First-principles data

Formula	Case	Method	Remark	Result
CH3CH2OH adsorbed on Ru(0001) precovered with 3.1 Me-amd per nm²	1.59 nm² cell, Me-amd: N,N'-dimethylacetamidinate	r²SCAN+rVV10//rev-vdW-DF2	the same calculation in rev-vdW-DF2 missed its lab check on clean surfaces; the clean surface's cell may differ in width; it binds differently on the clean surface	change in adsorption energy from the clean surface (positive if weaker) 0.43 eV
AlN	Si_Al-Y_Al complex, energetically preferred configuration in each charge state	r2SCAN meta-GGA	not checked against measurements	lowest principal value of the elastic dipole (positive if it expands the crystal) (charge +1, Fermi level at the valence band top) 9.1 eV; middle principal value of the elastic dipole (positive if it expands the crystal) (charge +1, Fermi level at the valence band top) 12.6 eV; highest principal value of the elastic dipole (positive if it expands the crystal) (charge +1, Fermi level at the valence band top) 14.3 eV
wet-etch step in which HF in water breaks the Si-O bond of the SiO2 cluster model Si(OH)3-OSi(OH)3	4 extra explicit H2O, [etchant] = 1 M, associative alternative to the lowest pathway found	ωB97M-V/C-PCM//B3LYP-D4	this method missed its lab check	Gibbs energy barrier at 25 °C (largest rise from the reactants or any minimum reached first) 73.4 kJ/mol
one Sr atom on free-standing single-layer 1H-MoS2 with 3 vacant S columns around one ring	-	HSE06+rVV10 on r²SCAN+rVV10 geometries	the same calculation in r2SCAN+rVV10 missed its lab check; a lower state that displaces an atom of the sheet isn't counted	binding energy (at its deepest site, against the free atom, positive if bound) 4.75 eV; energy relative to an adatom on the pristine sheet (at its deepest site) -3.17 eV
a single Cu adatom on Ta(110) with Mg in a quarter of its top layer	-	DFT (PBEsol)	not checked against measurements; the added element's arrangement is assumed	barrier for exchange with a surface atom 1.027 eV
Mo((CH3)3CN)2Cl2(ads) → Mo((CH3)3CN)2Cl(ads) + Cl(ads) on the Mo(110) surface precovered with 11.4 Si atoms per nm²	simulation cell of 1.75 nm² in the surface plane	harmonic transition-state theory on optB88-vdW//rev-vdW-DF2	the same calculation in rev-vdW-DF2 missed its lab check on clean surfaces' barriers; the surface itself rearranges; an adsorbed state may be short-lived; may be too fast, as any rise to the separated fragments isn't counted	log10 of the forward rate constant in s⁻¹ (200 °C) 10.1; log10 of the forward rate constant in s⁻¹ (300 °C) 10.6; log10 of the forward rate constant in s⁻¹ (400 °C) 11.0
WO3 (amorphous)	reaction W-O + NH3 → W-NH2 + H-O of one molecule with one W-O bond, a single typical 1.93 Å bond between the attacked W (bound to 6 O) and the leaving O (bound to 2 W, bond angle 109°)	r²SCAN+rVV10	this method missed its lab check on reaction energies; a learned potential made the glass; its cells are open ones, with large voids; the search is unsure in glasses with a metal; the attacked bond doesn't fully break	reaction energy (from the free gas and the empty glass, negative if favourable) 0.01 eV
cyclo-CH(SiI3)CHCHCHCH adsorbed on the Co/Si-terminated CoSi2(110) surface	-	rev-vdW-DF2	this method missed its lab check on binding energies	harmonic free energy of adsorption at 10 Pa (200 °C) -0.11 eV; harmonic free energy of adsorption at 10 Pa (300 °C) 0.23 eV; harmonic free energy of adsorption at 10 Pa (400 °C) 0.57 eV